Ga3AlN2As2 [Pm], +2% biaxial strain in the (001) plane, other dimensions held | HSE06 | theoretical bandgap energy 0.00 eV
MnFeIr2Co2In2 [P-4m2], P-4m2 order with 33% unlike pairs | vdW-DF2 | magnetic moment 1.17 μ_B/atom